Simulation summary

Compound & Symmetry & Method & Remark & E_mix (ref. Sn2GeSi3N8 and Sn2GeC3N8, both Pm) [meV per atom] \\
\hline
Sn2GeSi2CN8 & Pm & PBE+D3 & doubtful: it includes the strain energy of another functional's geometry & -0.280 \\